First-principles data

Ca3Rh2 (space group I4/mmm) (no spin) was studied in DFT-r2SCAN, where its density equals 4.53 g/cm³, its cohesive energy equals 3.73 eV/atom and its states at Fermi level equals 0.45 per eV per atom.
Within r2SCAN+U, Sr12Co6Si11O39(CO3) (space group P1) is found to have an energy of formation of -2.95 eV per atom.
Within DFT-r2SCAN, HfTi5N6 (space group C2/m) is found to have a net moment of 0.00 μB per atom.
Within r2SCAN+U, the V_Ti× defect in ZnMnTi2O6 (space group R3) (Ti-rich) is found to have a defect formation energy of 9.49 eV.
NiTeO4 (space group P2_1/c) was studied in DFT-r2SCAN, where its largest atomic moment equals 1.64 μB, its magnetisation equals 0.00 T and its lead of parallel spins over the best other order equals -31 meV per magnetic atom.
Within DFT-r2SCAN, wurtzite-kesterite CZSiS is found to have a net moment of 0.00 μB per atom.
Within a thermal average over PBEsol's bands (fitted to HSE06's), chalcopyrite magnesium germanium diarsenide (carriers: electrons) is found to have an electrons' conductivity mass on HSE06's bands of 0.116 mₑ.
hexagonal GST147 (space group P-3m1) was studied in r2SCAN+rVV10, where its volume equals 31.7 Å³ per atom.